First-principles data

trigonal Nb6C5N (P-31m), neutral C self-interstitial, pure-element reservoirs, 36-atom supercell; optB88-vdW (remark: doubtful: it includes the strain energy of another functional's geometry); formation enthalpy 4.1 eV
hexagonal Zr4AsN2S (P-6m2); PET-OMat-S (machine-learned potential); bulk elastic modulus 165 GPa